Simulation summary

| Formula | Symmetry | System | Method | Remark | Result |
|---|---|---|---|---|---|
| Ruddlesden-Popper Sr3Ti2O7 | - | (001) film at 0% biaxial strain, space group I4/mmm, the ideal Ruddlesden-Popper cell's axes a ≤ b | LDA | the same calculation in r2SCAN+rVV10 missed its lab check; r2SCAN+rVV10 missed a lab check of how strain shifts anatase's soft mode | soft-mode fraction of the ionic dielectric constant along a 0.23; soft-mode dielectric strength normalised to the sum over all polar phonons (E ∥ b) 0.23 |
| 4H-silicon carbide | P6<sub>3</sub>mc | carbon-site nitrogen adjacent to a silicon-site vacancy, on the hexagonal site of C and the quasi-cubic site of Si, net spin 1 μB at charge 0 and 2 μB at charge -1 | HSE06 | may be a broken-symmetry spin state; such barriers missed their lab check, and real ones can be far lower | classical electron trapping barrier from configuration-coordinate potential energy curves, defect charge 0 before capture 2.23 eV; ΔE<sub>b</sub> for e⁻ capture (Marcus), initial charge state 0 1.91 eV; hole capture barrier E<sub>b</sub> (classical, CCD, initial charge state q = -1) 1.37 eV; Marcus barrier height for hole trapping at the defect with charge -1 1.31 eV |
| orthorhombic disilicon dinitride oxide | Cmc2<sub>1</sub> | silicon-site bismuth, charge -2, spin 1/2, about C1 symmetry, nucleus: N with 2 Si at 1.67 to 1.68 Å and 1 Bi at 2.24 Å, 2.24 Å from the atom with the most spin | HSE06 | this charge is never the stable one | ¹⁴N Fermi contact hyperfine constant 8.35 MHz; ¹⁴N anisotropic hyperfine constant b (A∥ = a + 2b) 1.69 MHz; quadrupolar coupling constant C<sub>Q</sub> for nitrogen-14 -2.29 MHz; asymmetry parameter η 0.39; net spin within the atom's Voronoi cell 0.040 electrons; integrated s spin density inside the atomic PAW sphere 0.003 electrons |
| GaN(10-10), with one F on each top Ga and one H on each top N | - | band of the antisymmetric Ga-N stretch of NH bonded to three Ga (11 modes per cell), 1.0 nm² cell | PBEsol | - | average length of the stretching bonds 1.942 angstrom |
| Ni(CH<sub>2</sub>CHCH<sub>2</sub>)<sub>2</sub>(ads) → Ni(CH<sub>2</sub>CHCH<sub>2</sub>)(ads) + CH<sub>2</sub>CHCH<sub>2</sub>(ads) on NiSi<sub>2</sub>(111) (Si termination, Ni precoverage 15.6 nm⁻²) | - | 1.15 nm² cell | r²SCAN+rVV10//rev-vdW-DF2 | the same calculation in rev-vdW-DF2 missed its lab check on clean surfaces' barriers; an adsorbed state may be short-lived; an earlier saddle may be higher | activation energy (E<sub>a</sub>) relative to the adsorbed reactant state 0.08 eV |
| Ru in place of one Si atom 2.8 Å below the Si/Ti-terminated C54-TiSi2(131) surface | - | axes a < b < c, Ru relaxes off the site | BEEF-vdW on rescaled rev-vdW-DF2 geometries | the same calculation in rev-vdW-DF2 missed its lab check on pure metals | substitution energy of Ru for Si relative to bulk Ru and bulk Si 0.82 eV; segregation energy E<sub>seg</sub> with respect to the same type of site at a depth of 4.6 Å (negative if this site is favoured) -0.56 eV |
| NH<sub>2</sub> on α-cristobalite SiO<sub>2</sub>(101) with 4.9 Cl/nm² | - | coverage 0.61 per nm², intact | r²SCAN+rVV10 | at best metastable, as a reacted form is lower in r2SCAN+rVV10 | q<sub>ads</sub> (Bader, net) -0.13 e; adsorption-induced vacuum level shift -0.44 eV; absolute value of the Hirshfeld magnetic moment on the adsorbate 0.75 Bohr magnetons |
| ordered Hf<sub>0.5</sub>Zr<sub>0.5</sub>O<sub>2</sub> | Pc | hafnium-site gallium adjacent to zirconium-site yttrium, polar orthorhombic phase, Hf and Zr in alternate (001) planes, charge 0, atom: O with 1 O at 1.50 Å, 1 Ga at 1.94 Å and 1 Zr at 2.32 Å, 1.9 Å from the defect | r2SCAN | - | ground-state Bader charge of O -0.71 e; shift in the QTAIM atomic charge of O from its value in the defect-free crystal 0.62 e |
| bare h-La<sub>2</sub>O<sub>3</sub>(0001) slab | - | reaction La* + HfCl4(g) → [1 Hf in La's place, with 1 Cl adsorbed]* + LaCl3(g) at a top La atom (originally bonded to 6 O), 1.20 nm² cell | rev-vdW-DF2//r²SCAN+rVV10 | not checked against measurements | ΔE<sub>conv</sub> -0.45 eV |
| H-terminated Ge(111) (one H per top Ge atom) with 4.8 HCl per nm² adsorbed | - | 1.25 nm² cell | r²SCAN+rVV10 | a rebuilt layer, which a real surface needn't reach; from a provisional projection | avg. ICOHP(Ge–Ge) of intact backbonds before modification (lifted surface Ge bound to 1 added Cl) -5.29 eV; mean ICOHP of the surviving back bonds to germanium after modification, for a lifted surface germanium atom bonded to 1 of the added chlorine atoms -5.25 eV |
| ScF<sub>3</sub>(100) at its fivefold site | - | ligand transfer F* + Si(CH3)3(NMe2) → NMe2* + SiF(CH3)3, which hands NMe2 to a top Sc atom (originally bonded to 5 F), 1.62 nm² cell | ωB97M-V//r²SCAN+rVV10 | r2SCAN+rVV10 missed its lab check on barriers; the product has a lower form | effective activation energy E<sub>a</sub>,eff (largest uphill climb from any state to a later one, desorption included) 2.67 eV |
| otherwise bare GaSb(110) | - | reaction In(CH3)2* → InCH3* + CH3* (decomposition of an adsorbed fragment; the group's CH3 moves to a surface Ga atom that is three or more bonds from its site, and its In atom bonds to a surface Ga atom that is bonded to its site) at two bonded surface atoms (Ga-CH3 and Sb-In(CH3)2), 1.58 nm² cell | transition-state theory on RPBE//r²SCAN+rVV10 | r2SCAN+rVV10 missed its lab check on barriers; the surface rearranged as it relaxed | log k (base 10, s⁻¹), 400 °C 7.9; log k (base 10, s⁻¹), 550 °C 9.0; log k (base 10, s⁻¹), 700 °C 9.7 |
| hydroxylated wurtzite ZnO(0001), with 5.6 bridging OH per nm² | - | Cl atom (bonded to Si; one of 2 alike) of intact adsorbed SiHCl3, coverage 0.92 per nm² | r²SCAN+rVV10 | the slab has an unscreened polarization field; at best metastable, as a reacted form is lower; a bond of the surface opens | d(Cl–Si) 2.24 angstrom; z − z(top heavy atom of the adsorbate-free surface) 1.2 angstrom |
| cubic Sc2O3 | Ia-3 | interstitial Ni | DD-RSH-CAM | a lower state may be missing; less sure for a partly filled d or f shell; a charge may not be stable; the host's gap may be too wide; this method missed its lab check | transition level ε(+3/+2) measured from the VBM 0.39 eV; transition level ε(+3/+2) measured down from the CBM 6.89 eV |
| C dangling bond with three Si neighbors and an added F atom near the 4H-SiC(11-20)/SiO<sub>2</sub> interface | - | 0.9 Å into the 4H-SiC from interface 2 | HSE06 | one site in one model; the site was built around H, so may be tight; a lower structure may be missing; not checked against measurements | energy required to remove the F atom to a free neutral atom at fixed defect charge 0 3.04 eV; F binding energy E<sub>b</sub> (vs. free atom, positive = bound, E<sub>F</sub> at the 4H-SiC VBM) 3.04 eV; energy cost of removing the bound F as a free atom with E<sub>F</sub> at mid-gap of 4H-SiC 3.04 eV |
| short-circuited ZrN(111)/Al<sub>0.75</sub>Y<sub>0.25</sub>N(0001)/ZrN(111) capacitor with a wurtzite film and Zr-terminated electrodes | - | 8 cation planes thick, ordered alloy with zigzag chains of the rarer cation, rock-salt ZrN strained to fit the film, abrupt single-domain model, planes counted from the interface that the polarization points away from | r²SCAN+rVV10 | not checked against measurements | polar cation–anion off-centring along the film normal in cation layer 7 0.62 angstrom; polar cation–anion off-centring along the film normal in cation layer 8 0.60 angstrom |